Calculated properties

## Sc2MgCSb (P4/mmm)
r²SCAN results
field gradient Vzz (Sc): -12.1 ×10²¹ V/m²
field gradient's asymmetry (Sc): 0.17
quadrupole coupling size (Sc): 64.2 MHz
highest NQR line (Sc): 13.7 MHz
field gradient Vzz (Mg): -4.75 ×10²¹ V/m²
field gradient's asymmetry (Mg): 0.00

## AgK₅O₂Se (P4/mmm)
r2SCAN+rVV10 results
field gradient Vzz (Ag): -26.1 ×10²¹ V/m²
field gradient's asymmetry (Ag): 0.00
field gradient Vzz (O): 8.76 ×10²¹ V/m²
field gradient's asymmetry (O): 0.00
quadrupole coupling size (O): 5.42 MHz
highest NQR line (O): 1.63 MHz

## CuGa₂LaRh (P4/nmm)
r²SCAN results
field gradient Vzz (La): 6.33 ×10²¹ V/m²
field gradient's asymmetry (La): 0.00
quadrupole coupling size (La): 31.5 MHz
highest NQR line (La): 6.76 MHz
field gradient Vzz (Rh): -3.85 ×10²¹ V/m²
field gradient's asymmetry (Rh): 0.00

## HfMo₂Ta (P4/mmm)
r²SCAN results
field gradient Vzz (Hf): -1.74 ×10²¹ V/m²
field gradient's asymmetry (Hf): 0.00
quadrupole coupling size (Hf): 142 MHz
highest NQR line (Hf): 30.5 MHz
field gradient Vzz (Ta): 1.89 ×10²¹ V/m²
field gradient's asymmetry (Ta): 0.00

## Mo₂Sc (Fd3̄m)
r²SCAN results
field gradient Vzz (Sc): 0.00 ×10²¹ V/m²
field gradient Vzz (Mo): -2.19 ×10²¹ V/m²
field gradient's asymmetry (Mo): 0.00
quadrupole coupling size (Mo): 1.17 MHz
highest NQR line (Mo): 0.350 MHz

## Cl₆Cs₂CuK (Fm3̄m)
r2SCAN+rVV10 results
field gradient Vzz (Cl): 17.0 ×10²¹ V/m²
field gradient's asymmetry (Cl): 0.00
quadrupole coupling size (Cl): 33.5 MHz
highest NQR line (Cl): 16.7 MHz

## AcRb₂S₄Y (P2/m)
r2SCAN+rVV10 results
field gradient Vzz (Y): 2.93 ×10²¹ V/m²
field gradient's asymmetry (Y): 0.17
field gradient Vzz (Ac): 18.1 ×10²¹ V/m²
field gradient's asymmetry (Ac): 0.67

## C₁₁H₁₄ClNO₃S (P1̄)
r2SCAN+rVV10 results
field gradient Vzz (N): -8.63 ×10²¹ V/m²
field gradient's asymmetry (N): 0.42
quadrupole coupling size (N): 4.27 MHz
highest NQR line (N): 3.65 MHz
field gradient Vzz (S): 5.38 ×10²¹ V/m²
field gradient's asymmetry (S): 0.12

## AgGaSc (Imm2)
r²SCAN results
field gradient Vzz (Ag): 13.0 ×10²¹ V/m²
field gradient's asymmetry (Ag): 0.02
field gradient Vzz (Ga): 6.11 ×10²¹ V/m²
field gradient's asymmetry (Ga): 0.04
quadrupole coupling size (Ga): 25.3 MHz
highest NQR line (Ga): 12.6 MHz

## GeS₃Tl₂ (C2/m)
r2SCAN+rVV10 results
field gradient Vzz (Ge): -6.52 ×10²¹ V/m²
field gradient's asymmetry (Ge): 0.64
quadrupole coupling size (Ge): 30.9 MHz
highest NQR line (Ge): 4.97 MHz

## BaSe₃Si (P2₁/c)
r2SCAN+rVV10 results
field gradient Vzz (Ba): -5.44 ×10²¹ V/m²
field gradient's asymmetry (Ba): 0.76
quadrupole coupling size (Ba): 31.0 MHz
highest NQR line (Ba): 17.0 MHz
field gradient Vzz (Si): -3.08 ×10²¹ V/m²
field gradient's asymmetry (Si): 0.77

## Hf6CrRu5 (Immm)
r²SCAN results
field gradient Vzz (Cr): 2.69 ×10²¹ V/m²
field gradient's asymmetry (Cr): 0.12
quadrupole coupling size (Cr): 9.75 MHz
highest NQR line (Cr): 4.89 MHz